[HSE06] Ag₃Au₄Pd(100) surface in I4/mmm, t_film = 4.0 Å (remark: doubtful): vacuum work function = 4.8 eV
[PBEsol] AuZn₂Zr, (110)-cut slab, thickness ~9 Å, Cd replacing the outermost Zn atoms: vacuum work function = 4.1 eV
[PBEsol] IrOY₃(100) surface in Cmcm, t_film = 5.5 Å: vacuum work function = 3.2 eV
[PBEsol] Al₂C(101̄0) surface in P6₃/mmc, t_film = 13.5 Å (remark: doubtful): vacuum work function = 3.5 eV
[r²SCAN+SOC] HfTiN in P3m1, (11-20) surface, 6.2 Å film: vacuum work function = 3.2 eV
[HSE06] Au3Cu2 in I4/mmm, (110) surface, 8.0 Å film: vacuum work function = 4.8 eV
[PBEsol] ScGe₂ (scandium digermanide) in Cmcm, (001) surface, t_film = 3.8 Å: vacuum work function = 3.8 eV
[optB86b-vdW] Ni₂ScZr(110) surface in Fm3̄m, t_film = 11.1 Å: vacuum work function = 3.7 eV